Computed values

DD-RSH-CAM predicts that Ta on Al's site in InAl3As4 (space group P-43m) (an ordered alloy) has a nearest-neighbour Ta–As distance, charge state +2 of 2.48 Å, a tantalum displacement from the lattice site in the +2 charge state of 0.02 Å, a nearest-neighbour Ta–As distance, charge state +1 of 2.51 Å, a tantalum displacement from the lattice site in the +1 charge state of 0.01 Å, a nearest-neighbour Ta–As distance, charge state 0 of 2.54 Å and a tantalum displacement from the lattice site in the 0 charge state of 0.01 Å.